Within MACE-MPA-0+D3(BJ) (machine-learned potential), a neutral O interstitial in SnGeSiO6 (P312, no. 149) (vs. pure elements, 27 atoms/cell) is found to have an energy of formation of 3.75 eV.
The (110) surface of Co2Pd3Ni4 (C2/m) (10.2 Å film) was studied in DFT (r2SCAN), where its total magnetic moment per atom equals 0.91 Bohr magnetons per atom.
Within DFT (r2SCAN), Lu4SO7 (Cm, no. 8) is found to have a compression modulus of 133 GPa.
A Se-for-S substitution in a sheet of NbS2H (substitution level 1/18) was studied in DFT (r2SCAN) (remark: doubtful), where its electron affinity equals 4.38 eV.
The (010) surface of PbN3Br (Pnma, no. 62) (t_film = 8.4 Å) was studied in WC, where its ionization energy equals 6.16 eV.
A thin (100)-oriented layer of MgYAl4 (approximately 9 Å in thickness, {11-20}-oriented in the parent hexagonal frame, silver in place of the outermost magnesium) was studied in hybrid DFT (HSE06), where its workfunction equals 4.02 eV.
Within hybrid DFT (HSE06), Rb2Li2ZnCdSe4 (C222, no. 21) is found to have a mh* (harmonic average over directions) of 0.668 m_0 and a ΔE_mix vs. I-4m2 RbLiZnSe2 and I-4m2 RbLiCdSe2 of -2.944 meV atom⁻¹.
Within PET-OMat-S (machine-learned potential), the (100) surface of Co8Pt3 (C2/m, no. 12) (t_film = 11.7 Å) is found to have a surface energy of 2.44 J m-2.
Within SevenNet-0 (machine-learned potential), BaAl4SeS6 (P1, no. 1) (distant dopant pair) is found to have an E_int of the pair (< 0 for attraction) of -0.016 eV.
Within HISS+SOC, a thin (001)-oriented layer of Sc2GaSn3 (approximately 8 Å thick, indexed in the ordered unit cell, with Al on the outermost Sn sites) is found to have a workfunction of 3.61 eV.
NaCl-type gallium(II) telluride was studied in DFT (r2SCAN) (remark: doubtful), where its DOS near EF (about ±0.4 eV) equals 0.459 states/eV per atom.
A thin (10-10)-oriented layer of Zr3RhCo2Ga3 (roughly 12 angstroms thick, using the ordered phase's crystallographic axes) was studied in DFT (r2SCAN), where its workfunction equals 4.03 eV.